We ran r²SCAN+rVV10 on SnInK₃ (space group No. 36) and found that its net magnetic moment is 0.00 μB per atom.
We ran DFT-r2SCAN on CoMn5O4 (space group P4mm) (remark: the magnetic order is undecided) and found that its net magnetic moment is 0.53 μB per atom.
We ran DFT-HSE06 on WB₆O₁₂ (space group No. 148) (temperature: 300) and found that its lattice thermal conductivity along c at 300 K by the Boltzmann equation in HSE06 is 2.06 W/(m K).
When Ga₂ZnTe₂Se₂ (space group No. 5) is calculated with DFT-HSE06, the calculated band gap is 1.72 eV.
When In₂Ag₂SeS₃ (space group No. 5) is calculated with DFT-r2SCAN, the electronic permittivity by r2SCAN is 7.00.
When Ta₂ZrS₆ (space group No. 162) is calculated with r²SCAN+rVV10, the plasma frequency along a is 4.22 eV, the plasma frequency along b is 4.22 eV, the plasma frequency along c is 1.29 eV and the highest plasma frequency of any direction is 4.22 eV.
When PtZn₄O₅ (space group No. 131) is calculated with DFT-r2SCAN, the net magnetic moment is 0.00 μB per atom.
We ran DFT-r2SCAN on a (100)-oriented CdAg₂SiO₄ surface (space group No. 82) and found that its surface energy is 0.62 J/m².